First-principles data

crystal, space group, case, method, γ_surf [J/m²]
CoPt3Ni2(1 0 0) surface, "C2/m, No. 12", 19.4 Å thin film, EAM (force field), 2.36